DFT results

DFT (r2SCAN) gives WCoB (tungsten cobalt boride) [P2₁/m, #11] a free-carrier plasma frequency of 2.29 eV, an rms electron group velocity at EF of 2.11 ×10⁵ m/s, a ρ0λ product of 21.7 ×10⁻¹⁶ Ω m², a smallest principal plasma frequency of 1.59 eV, a maximum plasma energy ħω_p of 3.16 eV and a ρλ product along the best axis of 12.1 ×10⁻¹⁶ Ω m².
r2SCAN+rVV10 gives AgBi₂Se₄ (silver bismuth selenide) [C2/m, #12] a free-carrier plasma frequency of 2.65 eV, an rms electron group velocity at EF of 3.28 ×10⁵ m/s, a ρ0λ product of 25.0 ×10⁻¹⁶ Ω m², a smallest principal plasma frequency of 1.90 eV, a maximum plasma energy ħω_p of 3.38 eV and a ρλ product along the best axis of 16.5 ×10⁻¹⁶ Ω m².
DFT (r2SCAN) gives LaYRh₂B₂N₂ [P4mm, #99] a free-carrier plasma frequency of 3.77 eV, an rms electron group velocity at EF of 5.71 ×10⁵ m/s, a ρ0λ product of 21.2 ×10⁻¹⁶ Ω m², a smallest principal plasma frequency of 3.68 eV, a maximum plasma energy ħω_p of 3.82 eV and a ρλ product along the best axis of 20.0 ×10⁻¹⁶ Ω m².
DFT (r2SCAN) gives Mo₃Mn₃N (molybdenum manganese nitride) [Fd3̄m, #227] a free-carrier plasma frequency of 1.90 eV, an rms electron group velocity at EF of 2.22 ×10⁵ m/s, a ρ0λ product of 32.1 ×10⁻¹⁶ Ω m² and a spin polarization of the current of 33 %.
DFT (r2SCAN) predicts that intermetallic Ti₄NbRh₃ [P4/mmm, #123] has a free-carrier plasma frequency of 3.95 eV, an rms electron group velocity at EF of 3.09 ×10⁵ m/s, a ρ0λ product of 10.6 ×10⁻¹⁶ Ω m², a smallest principal plasma frequency of 2.33 eV, a maximum plasma energy ħω_p of 4.55 eV and a ρλ product along the best axis of 8.13 ×10⁻¹⁶ Ω m².
DFT (r2SCAN) predicts that intermetallic Hf₃Fe₂Ga₄ [C2/m, #12] has a free-carrier plasma frequency of 2.15 eV, an rms electron group velocity at EF of 2.69 ×10⁵ m/s, a ρ0λ product of 31.2 ×10⁻¹⁶ Ω m², a smallest principal plasma frequency of 1.95 eV, a maximum plasma energy ħω_p of 2.39 eV and a ρλ product along the best axis of 26.3 ×10⁻¹⁶ Ω m².
r2SCAN+rVV10 predicts that La₆AuTe₂ (lanthanum gold telluride) [P6̄2m, #189] has a free-carrier plasma frequency of 2.09 eV, an rms electron group velocity at EF of 2.56 ×10⁵ m/s, a ρ0λ product of 31.7 ×10⁻¹⁶ Ω m², a smallest principal plasma frequency of 1.66 eV, a maximum plasma energy ħω_p of 2.76 eV and a ρλ product along the best axis of 19.2 ×10⁻¹⁶ Ω m².
DFT (r2SCAN) gives intermetallic NbRh₄Pt₄ [I4/mmm, #139] a free-carrier plasma frequency of 5.38 eV, an rms electron group velocity at EF of 4.49 ×10⁵ m/s, a ρ0λ product of 8.05 ×10⁻¹⁶ Ω m², a smallest principal plasma frequency of 5.35 eV, a maximum plasma energy ħω_p of 5.45 eV and a ρλ product along the best axis of 7.65 ×10⁻¹⁶ Ω m².